First-principles data

RaFeO3 in No. 160 was studied in r2SCAN+U, where its electron mass (in the ab plane) equals 3.1 m_e.